Simulation summary

When the gas-phase reaction Mo(C2H4)(CO)5 → Mo(CO)5 + C2H4 is calculated with a collision-limit estimate on r2SCAN-D4//PBE0-D3(BJ) (remark: not checked against measurements), the log10 of an upper bound on the high-pressure rate constant in s⁻¹ (200 °C) is 5.2, the log10 of an upper bound on the high-pressure rate constant in s⁻¹ (300 °C) is 7.4 and the log10 of an upper bound on the high-pressure rate constant in s⁻¹ (400 °C) is 9.0. We ran RPBE on an O vacancy in the interfacial region of orthorhombic Hf0.5Zr0.5O2(100) on amorphous Al2O3 (0.0 Å into the amorphous Al2O3 from interface 1, total charge 0, reaction: among the atoms of the O vacancy + H2, a step that breaks Al-H and Al-H and forms Zr-H and Hf-H) (remark: one path at one site in one model; the products have a lower arrangement; not checked against measurements) and found that its energy of the final state relative to the neutral site alone and H2 in the gas is -0.45 eV. When an O atom (neighbours Ga at 1.93 Å (which has 4 O), Zn at 1.96 Å (3 O), In at 2.13 Å (5 O), In at 2.48 Å (5 O); 2.03 Å from the defect) at an O vacancy (charge +2; the missing O was bonded to 2 In and 1 Zn; nearest metals In at 1.9 Å, In at 2.3 Å, Zn at 2.4 Å, Ga at 3.4 Å and Ga at 3.5 Å) in amorphous-phase InGaZnO4 is calculated with LAK ΔSCF on r2SCAN geometries (remark: not checked against measurements; a learned potential made the glass; includes a lasting rearrangement of the glass; without the cell's charged background, about 0.2 eV higher per unit of positive charge), the core-level O 1s binding-energy shift (relative to its element's mean in the defect-free film) is 0.76 eV. When gaseous Si(CH2Ph)F3⁻ (doublet, anion of: (benzyl)trifluorosilane) is calculated with ωB97X-D3(BJ) (remark: the ion is at best metastable), the zero-point energy is 3.438 eV. When O-site F in amorphous Ga-Zn mixed oxide ([Ga]:[Zn] = 5:1) (at an O site originally bonded to Ga at 1.81 Å, Ga at 1.87 Å, Ga at 1.96 Å) is calculated with HISS (remark: a learned potential made the glass; not checked against measurements; one site in one model), the reaction energy of filling the O vacancy (negative if favourable) (from ½F2, charge 0 when empty and +1 when filled, Fermi level at the conduction band minimum) is -3.53 eV and the reaction energy of filling the O vacancy (negative if favourable) (from ½F2, charge +2 when empty and +1 when filled, Fermi level at the conduction band minimum) is -6.03 eV. When the reaction O-[C3H9Si]* + MoCp2H2 → O-MoH(C5H5)2* + [C3H9Si]H (MoCp2H2 = bis(cyclopentadienyl)dihydridomolybdenum) at a full inhibitor layer of (dimethylamino)trimethylsilane (bound by SiMe3(NMe2) + H* → SiC3H9* + C2H7N; 2.7 per nm²), less one molecule per cell, on amorphous Al2O3 with 7.2×10¹⁴ OH/cm² (1.11 nm² cell) is calculated with ωB97M-V//r2SCAN+rVV10 (remark: not checked against measurements; one patch of a glass that a learned potential made; the slab has a lower form), the reaction energy (from the separated reactants to the adsorbed products) is 1.54 eV and the reaction energy (from the separated reactants to the separated products) is 1.54 eV. We ran r2SCAN on a free-standing 1.46 nm diameter [111] nanowire of PtAl (P213) (98 atoms per repeat, as Al49Pt49) and found that its share of the bulk's bonds lost in the ideal cut (bonds of up to 3.12 Å) is 18 % and its share of undercoordinated atoms in the ideal cut is 55 %. When the aqueous cleavage of the In-O bond of In(OH)2(H2O)-OIn(OH)2(H2O) (a cluster model of In2O3) by water (helped by NH3) (3 further explicit waters, etchant at 1 mol/L, hydrolysis) is calculated with ωB97M-V/SMD//B3LYP-D4 (remark: this method missed its lab check; the change with temperature is unreliable; the metal has fewer neighbors than in many solids, so may react far more easily than its film; the metal may hold too few waters; ωB97M-V's barriers on metals are below measured ones; forms with a further bridge, which can be much lower, were left out), the Gibbs energy barrier at 80 °C (largest rise from the reactants or any minimum reached first) is 37.9 kJ/mol and the log10 of the Eyring rate per bond in s⁻¹ (80 °C, 1 mol/L of etchant) is 7.3. When a lead dopant on a titanium site in rutile (O2Ti) (with the pure elements as reservoirs) is calculated with r2SCAN with HSE06 band edges (remark: not checked against measurements), the formation energy with Fermi level in mid gap is 7.80 eV and the most stable charge with Fermi level in mid gap is 0.00 e. We ran r2SCAN+rVV10 on the etch step (*O)3Si(CF3) + HF(g) → (*O)3SiF + CHF3(g) (HF replacing CF3) on α-cristobalite SiO2 cut along the (101) plane and hydroxylated to 4.9 Q³ Si–OH groups per nm² (1.63 nm² cell) (remark: this method missed its lab check on barriers) and found that its activation barrier (from the adsorbed state) is 2.38 eV, its transition-state energy (relative to the separated reactants) is 1.71 eV and its reverse barrier (from the adsorbed products) is 3.83 eV. When one Cu atom adsorbed on two Ta monolayers grown pseudomorphically on W(110) is calculated with r2SCAN+rVV10 (remark: the added element's arrangement is assumed), the distance to the nearest Ta atom (at its lowest site) is 2.56 Å, the height above the clean surface's outermost atom (at its lowest site) is 1.96 Å, the Bader charge (at its lowest site) is -0.40 e and the magnitude of its Hirshfeld spin moment (at its lowest site) is 0.00 μB. When interstitial H in amorphous In-Ga-Zn oxide (In:Ga:Zn = 1:1:2) (charge +1, as a hydroxyl whose O is bonded to Ga at 1.94 Å, Zn at 2.05 Å, Zn at 2.21 Å, with the next O 1.76 Å from H) is calculated with r2SCAN (remark: a learned potential made the glass; this method's wavenumbers just missed their lab check), the harmonic O-H stretch wavenumber is 3084 cm-1, the O-H bond length is 0.998 Å and the Bader charge of H is 0.62 e.